First-principles data

r2SCAN gives B4P2AsSb (space group Amm2) (at 5 GPa) a longest distance from As to its first shell of neighbours of 2.086 Å and a change in volume of -3.253 %. HSE06 gives monoclinic In4AlGaP2As4 (space group Cm, no. 8) (biaxial ε_∥ = -1.5%, (001) plane) a longest distance from As to its first shell of neighbours of 2.626 Å and a strain normal to the (001) plane of 0.838 %.